Calculated properties

DFT-LDA run on Cs2GeBr6 [Fm-3m], (111) surface, 12.3 Å thick layer finished: ionization potential = 6.23 eV